DFT results

SiO₃ in C2/c, no. 15 by r2SCAN meta-GGA -> bulk elastic modulus 51 GPa
MoLu₆O₁₂ in R3̄, no. 148, temperature: 300 by Boltzmann equation in PET-MAD, on a structure that the potential relaxed and DFT didn't -> coherence (tunnelling) conductivity normalised to total κL at 300 K (BTE, MLIP force constants) 18.00 %, relative contribution of four-phonon processes to the scattering of heat-carrying modes at 300 K, from the Boltzmann transport equation with a machine-learned potential 14.0 %, phonon MFP at 50% of cumulative κL at 300 K from the Boltzmann transport equation with an MLIP 17.1 nm, lattice thermal conductivity along the a axis at 300 K from the Boltzmann transport equation with a machine learning interatomic potential 2.32 W m-1 K-1, bb component of the lattice thermal conductivity tensor at 300 K (BTE with MLIP force constants) 2.32 W m-1 K-1, phonon thermal conductivity along the c axis at 300 K from the BTE with an ML potential 3.94 W m-1 K-1
OF₆C in Cmc2₁, no. 36 by HSE06+D3 -> volume per atom 16.2 Å^3/atom
BeMg₄Si₁₀O₂₅ in P2/c, no. 13 by r²SCAN, of the electrons alone, at long wavelengths -> index of refraction (n) 1.495, birefringence 0.029
WTi₄N₅ in I4/m, no. 87 by r2SCAN meta-GGA -> magnetic moment 0.00 μB/atom
Ti₂In₃ScSe₁₀ in C2/m, no. 12 by HSE06 hybrid DFT -> calculated bandgap energy 1.20 eV
SnHfS₃ in P2₁/c, no. 14 by r2SCAN meta-GGA -> magnetic moment 0.00 μB/atom
Zr₂YB₆ in P6/mmm, no. 191, (101̄3) slab by r2SCAN meta-GGA -> WF 3.64 eV
dicalcium nitride in R3̄m, no. 166 by r2SCAN meta-GGA -> mass density 2.18 g/cm³, decomposition energy (negative if stable) -77 meV/atom, D(EF) 0.27 per eV per atom
Ni₁₂B₃P in Pm, no. 6, (101̄) slab, no spin by DFT (PBEsol) -> surface energy γ 2.46 J/m2
Sc₂LaBaTlSe₂S₄ in Cc, no. 9 by HSE06 hybrid DFT -> calculated bandgap energy 2.36 eV
chalcopyrite lithium indium telluride by r²SCAN+rVV10 -> mass density 4.79 g/cm³, decomposition energy (negative if stable) -31 meV/atom, atomisation energy per atom 3.07 eV/atom [measured: density 4.87 g/cm³ (tetragonal)]
Al₂NiLa in Cmmm, no. 65 by DFT (PBEsol) -> mass density 5.26 g/cm³, decomposition energy (negative if stable) 62 meV/atom, D(EF) 0.80 per eV per atom
Cu₁₀Si₃ in P4̄3m, no. 215 by r2SCAN meta-GGA -> mean imaginary relative permittivity ε″ due to interband transitions in the 800–2500 nm range 67.2, ⟨σ_abs⟩/V over the 700–1350 nm band for a small sphere in H₂O 2.8 μm² per μm³, ⟨σ_abs⟩/V over the 400–700 nm band for a small sphere in H₂O 14.5 μm² per μm³
Hf₃Ag₄S₈ in P2₁3, no. 198 by r2SCAN meta-GGA -> shear elastic modulus 20 GPa, Young's modulus of elasticity 55 GPa
WIr₂TiRb₂O₁₂ in Cm, no. 8 by r2SCAN meta-GGA -> mass density 6.15 g/cm³, decomposition energy (negative if stable) 43 meV/atom, atomisation energy per atom 5.22 eV/atom